According to LAK on r²SCAN geometries, an In atom (bonded to 5 O at 2.08 to 2.19 Å) in amorphous InGaZnO4 of low density (5.24 g/cm³) (defect-free, quenched sample 6) (remark: such values missed their lab check, which had only other elements; a learned potential made the glass; the sign means little, as η is near 1) has a ¹¹⁵In quadrupolar coupling constant C_Q of -228 MHz.
At the DD-r²SCAN level, the gold interstitial in low quartz (silica) (overall spin moment 0 μB when the defect charge is +1, 1 μB when it is 0) (remark: one charge is never the lowest (negative U); such values missed their lab check) shows a luminescence band width at 0 K for capture of an electron by the defect with charge +1 of 0.60 eV and an emission bandwidth at 0 K for hole capture by a center of charge 0 of 0.55 eV.